H interstitial at Si₃N₄/polar GaN interfaces, 5.4 Å into the GaN from interface 2, the N face, (000-1), of GaN against Si3N4, bonded to 1 Ga + 1 N at charge +1, bonded to 3 Ga at charge -1 | HSE06 (remark: one site in one model; one charge is only metastable; the H stays a proton, with its electrons on the stack's own atoms; this method missed its lab check) | vertical level above valence band of GaN (charge 0 to +1): 2.59 eV | relaxation energy after the vertical transition (charge 0 to +1): 0.99 eV | mass-weighted displacement ΔQ between the charge states (+1/0): 3.1 amu^½ Å
an O vacancy near the interface of SiO2 on the polar faces of GaN, 4.4 Å into the amorphous SiO2 from interface 1, the Ga face, (0001), of GaN against SiO2, at a site bonded to 2 Si | HSE06 (remark: one site in one model; one charge is only metastable; the defect moves or rebonds away from this site; a nearby site is lower; a lower state of another sort isn't counted; not converged with the cell's size; this method missed its lab check; includes rebonding) | vertical level above valence band of GaN (charge +1 to +2): 0.72 eV | mass-weighted displacement ΔQ between the charge states (+2/+1): 17.9 amu^½ Å
oxygen vacancy near the Al₂O₃/GaN(0001) interface, depth 2.7 Å in a-Al₂O₃ from interface 1 with the Ga face (0001) of GaN, site with 3 Al neighbours | HSE06 (remark: one site in one model; one charge is only metastable; includes a wider rearrangement of the stack; the carrier is trapped on other atoms nearby; not converged with the cell's size; a lower structure may be missing; this method missed its lab check; includes rebonding) | vertical level above valence band of GaN (charge +1 to +2): 1.51 eV | relaxation energy after the vertical transition (charge +1 to +2): 2.50 eV | mass-weighted displacement ΔQ between the charge states (+2/+1): 10.0 amu^½ Å
N vacancy near the heterointerface of Al₀.₂₅Ga₀.₇₅N grown pseudomorphically on GaN(0001), Al₀.₂₅Ga₀.₇₅N side of interface 1, which is the Ga-polar (0001) face of GaN, 3.5 Å in, 1 Al + 3 Ga nearest neighbours | HSE06 (remark: one site in one model; a metastable level; this method missed its lab check; includes rebonding) | vertical level above valence band of GaN (charge +3 to +2): 1.71 eV | relaxation energy after the vertical transition (charge +3 to +2): 0.99 eV | vertical level above valence band of GaN (charge +2 to +3): -0.25 eV | relaxation energy after the vertical transition (charge +2 to +3): 0.97 eV | mass-weighted displacement ΔQ between the charge states (+3/+2): 4.0 amu^½ Å